Computed values

According to rev-vdW-DF2, the reaction Ru(CH3)Cp(CO)2* → Ru(CH3)Cp(CO)* + CO* on Ru(0001) (remark: the saddle has no imaginary mode on a rigid slab; it probably has a faster way to split) has a Ru-C distance in the transition state (breaking bond) of 2.36 Å, a net Bader charge on the adsorbate in the transition state of -0.52 e and a zero-point correction to the forward barrier of 0.00 eV.